When threefold oxygen vacancy next to the dopant in Ge-doped ZrO2 at Δμ(O) = −3 eV is calculated with hybrid DFT (HSE06), the optical depth of the first electron is 3.64 eV, the correlation energy U is -0.556 eV and the binding energy is 0.580 eV.